We ran r2SCAN on Rh$_{5}$La$_{6}$ (10-10) (#163) and found that its surface energy is 0.97 J/m².

When ordered In$_{0.2}$Ga$_{0.8}$N (120) (#82) is calculated with r2SCAN, the surface energy is 1.87 J/m².

We ran r2SCAN on Ti$_{8}$Ge$_{16}$O$_{47}$Se (1-10) (#1) and found that its surface energy is 0.63 J/m².

When Sn$_{2}$HgLi$_{2}$F$_{12}$ (110) (#35) is calculated with r²SCAN+rVV10, the surface energy is 0.36 J/m².

When the (103) surface of VW4 (I4/mmm) is calculated with r2SCAN, the surface energy is 3.77 J/m².

We ran RPBE on Pd$_{7}$Co (114) (#139) and found that its surface energy is 1.14 J/m².

When K$_{6}$O$_{9}$S$_{2}$ (111) (#225) is calculated with r2SCAN, the surface energy is 0.21 J/m².

We ran r²SCAN+rVV10 on CuPt$_{2}$ (001) (#12) and found that its surface energy is 2.02 J/m².

When Ni$_{16}$Nb$_{6}$Ge$_{3}$As$_{4}$ (100) (#139) (NM calculation) is calculated with r2SCAN, the surface energy is 1.92 J/m².

When the (01-1) surface of KSrRh3PtBi4 (P-1) is calculated with r²SCAN+rVV10, the surface energy is 0.80 J/m².

When Mo$_{3}$Nb$_{8}$OsO$_{32}$ (201) (#1) is calculated with r2SCAN, the surface energy is 0.74 J/m².

When the (101) surface of LiFe2Ir4Ga (I41/amd) is calculated with r2SCAN, the surface energy is 2.59 J/m².